Formula, Symmetry, Functional, Result
Sr2Zn7, R-3m, r²SCAN, unscreened plasma energy of the conduction electrons 4.23 eV; minimum unscreened ħω_p over polarizations 3.13 eV; lowest plasmon energy 11.29 eV; −ε1/ε2 at 633 nm 0.86; fraction of incident sunlight absorbed by an opaque specimen 28 %; luminous transmittance of a 10 nm thick film 26 %
PbMgMnCl6, P-31c, HSE06, calculated band gap Eg 4.71 eV
Sc12RhIn3, P4/mmm, r²SCAN, total magnetic moment per atom 0.36 Bohr magnetons per atom
Mg2RuAl, P4mm, r²SCAN, average QTAIM atomic volume of Mg 9.1 Å3; average QTAIM atomic volume of Ru 32.9 Å3; average QTAIM atomic volume of Al 17.4 Å3